Computed values

According to RPBE, a single Ni adatom on Rh(111) under 1.5% of biaxial tension (remark: not checked against measurements) has a lowest-barrier direction's hop activation energy of 0.153 eV.
According to PBEsol, a single Mo adatom on Ru(0001) with a quarter monolayer of I (remark: not checked against measurements; the added element's arrangement is assumed) has a lowest-barrier direction's hop activation energy of 0.543 eV.
According to PBEsol, a single Al adatom on W(110) under 1.5% of biaxial compression (remark: not checked against measurements) has a lowest-barrier direction's hop activation energy of 0.539 eV.
According to r²SCAN+rVV10, a single Zr adatom on Mg(0001) (remark: this method missed its lab check on barriers) has a lowest-barrier direction's hop activation energy of 0.088 eV.
At the rev-vdW-DF2 level, an adsorbed Mg monomer on Si(100)-(2×1) with one Cl at each end of every surface dimer (remark: the same calculation in r2SCAN+rVV10 missed its lab check on barriers; the adatom is metastable, as it's lower once it enters or rearranges the surface; it may sink or react before it hops) shows a lowest-barrier direction's hop activation energy of 0.833 eV.
According to PBEsol, Ru adatom on monolayer WS2, biaxial tensile strain ε = 3%, single-adatom limit (remark: the same calculation in r2SCAN+rVV10 missed its lab check on barriers) has a lowest-barrier direction's hop activation energy of 1.060 eV.
According to r²SCAN+rVV10, Ni adatom on bare WC(0001), W-terminated (remark: this method missed its lab check on barriers) has a lowest-barrier direction's hop activation energy of 0.376 eV.
According to RPBE, a single W adatom on Ta(110) under 3% of biaxial compression (remark: not checked against measurements) has a lowest-barrier direction's hop activation energy of 0.705 eV.